Formula; Symmetry; System; Theory; Remark; Result
beta-GaSe; P63/mmc; W substituting for Ga, 1 in 16; r2SCAN+D3(BJ)-ATM; -; "net spin moment of the cell 1 μB; largest spin moment on one atom 0.706 μB"
Zn2GaPN4; I-4; -; r²SCAN; -; lowest optical phonon at the zone centre (negative if imaginary) 174.4 cm⁻¹
Mn4RhCo3(100); I4/mmm, No. 139; 8.1-Å-thick slab; PBEsol; -; "density of states within about 0.2 eV of the Fermi level 1.091 states/eV per atom; spin polarisation near the Fermi level 29.82 %; largest spin moment on one atom 3.357 μB"
BiTeO4; Cc, No. 9; neutral Te monovacancy (3-fold site), relative to the pure elements, supercell of 24 atoms; vdW-DF-cx; doubtful: it includes the strain energy of another functional's geometry; defect formation energy 6.31 eV